Simulation summary

silicon (100)-(2×1) surface, dimer dangling bonds each saturated by one H, reaction Si-H* + Hf(MeCp)2Me(OMe) → Si-Hf(MeCp)2(OMe)* + CH4 (ligand exchange on a hydrogen-ended surface), 1.18 nm² simulation cell; RPBE//r2SCAN+rVV10 (remark: not checked against measurements); surface reaction barrier from the adsorbed reactant, E_act: 1.45 eV; apparent activation energy (TS relative to the separated reactants): 1.93 eV; barrier for the back reaction of the adsorbed products: 0.92 eV
(101) surface of α-cristobalite SiO2 at a coverage of 4.9 OCH3 nm⁻², reaction OMe* + SiMe3(NMe2) → NMe2* + SiMe3(OMe) (SiMe3(NMe2) = (dimethylamino)trimethylsilane), 1.63 nm² periodic slab model; HSE06-D3(BJ)//r2SCAN+rVV10 (remark: r2SCAN+rVV10 missed its lab check on barriers; a lower, reacted state exists); ETS − EIS, with the adsorbed state as initial state (IS): 1.91 eV